Calculated properties

| crystal | space group | method | real part of the dielectric function at 633 nm | ε″(633 nm) |
|---|---|---|---|---|
| monoclinic LaSrBa2Se4 | No. 10 | r2SCAN+rVV10 | 2.9 | 0.50 |
| trigonal Zn2RbF6 | No. 162 | r²SCAN | 2.0 | 1.4 |
| Fe3Rh4 | I4/mmm | r²SCAN | -8.3 | 27 |
| LaRu3Si7 | R-3c | r²SCAN | 17 | 14 |
| cubic TaFe2Ge | No. 225 | r²SCAN | 14 | 21 |
| tetragonal SnAu2Tm2 | No. 136 | r²SCAN | 0.24 | 23 |
| orthorhombic OsY3 | No. 62 | r²SCAN | 2.9 | 20 |
| hexagonal Ti4AlN2S | No. 187 | r²SCAN | 1.3 | 20 |